r2SCAN run on tetragonal Ba2Rh3IrGe4 in P-4m2, No. 115 finished: average volume per atom = 21 Å3/atom
r²SCAN+rVV10 run on CaAl2Se4 in P4/nbm finished: average volume per atom = 25 Å3/atom